DFT results

| Compound | Space group | System | Functional | Remark | Surface energy [J m⁻²] |
|---|---|---|---|---|---|
| Al4GaAs3Sb2 | No. 119 | (100) slab, 4.2 Å thick film | DFT-r2SCAN | - | 0.58 |
| AlIrMnNb | No. 216 | (110) slab, 4.3 Å thick film | DFT-PBEsol | - | 2.41 |
| ordered Rb0.5K2.5As | No. 156 | (11-20) slab, 8.7 Å thick film | PET-OMAD-S (machine-learned potential) | - | 0.23 |
| NiPd2Co2 | No. 107 | (110) slab, 7.4 Å thick film | EAM (force field) | - | 1.77 |
| CoY2MgO6 | No. 148 | (11-20) slab, 5.4 Å thick film | r2SCAN+rVV10 | doubtful: it includes the strain energy of another functional's geometry | 1.40 |
| Rh2O3(II)-type Ga2O3 | - | (100) slab, 14.7 Å thick film | DFT-HSE06 | - | 1.19 |
| AlLiSi2O6 | No. 15 | (001) slab, 4.9 Å thick film | r2SCAN+D3(BJ) | - | 1.81 |
| BaCuSb | P63/mmc | (11-20) surface, 6.8 Å film | r2SCAN+D3(BJ) | - | 0.88 |
| Cd3Mg2SeTe4 | No. 160 | (11-20) slab, 4.5 Å thick film | MACE-MPA-0 (machine-learned potential) | - | 0.20 |
| hexagonal close-packed Ru | - | (10-11) slab, 8.2 Å thick film | r2SCAN+D3(BJ)-ATM | - | 3.45 |
| ZrSr2O4 | No. 55 | (010) slab, 5.1 Å thick film | DFT-HSE06 | - | 1.21 |
| Nb2Zr3N5 | No. 12 | (110) slab, 12.0 Å thick film | BEEF-vdW | doubtful: it includes the strain energy of another functional's geometry | 2.21 |